First-principles data

r2SCAN+U predicts that CaFeP2O7 (P-1, No. 2) has a shear modulus of 38 GPa and a Young's modulus of 98 GPa.
r2SCAN gives LiZnPS4 (I-4, No. 82) a shear modulus of 17 GPa and a Young's modulus of 43 GPa.
r2SCAN gives ScNi3Si2 (C2/m, No. 12) a shear modulus of 79 GPa and a Young's modulus of 204 GPa.
PBEsol gives V3SiC2 (P63/mmc, No. 194) a shear modulus of 138 GPa and a Young's modulus of 348 GPa.
r2SCAN gives Ba3In(BO3)3 (R-3, No. 148) a shear modulus of 41 GPa and a Young's modulus of 106 GPa.
r2SCAN+rVV10 gives vanthoffite Na6Fe(SO4)4 a shear modulus of 24 GPa and a Young's modulus of 62 GPa.
r2SCAN gives LuTa3O9 (P21/m, No. 11) a shear modulus of 114 GPa and a Young's modulus of 291 GPa.
r2SCAN predicts that K3Cu2Br6 (I4/mmm, No. 139) has a shear modulus of 9 GPa and a Young's modulus of 23 GPa.